Computed values

crystal; symmetry; system; theory; formation energy [eV]
Cs₄Ag₂PBi; No. 38; neutral missing Bi atom, pure-element reservoirs, 32-atom supercell; DFT (r2SCAN); 3.19